Calculated properties

According to r2SCAN+rVV10 on rev-vdW-DF2 geometries, an ordered monolayer of the alcohol C18H38O (R-OH → RO* + ½ H2, R = octadecyl) on bare Cu(111) (3.64 molecules per nm², 1 per cell) (remark: not checked against measurements) has an average reaction energy per adsorbate (uncoated surface and gas as reference, negative = favourable) of -1.88 eV and a substrate work function before coating of 4.95 eV.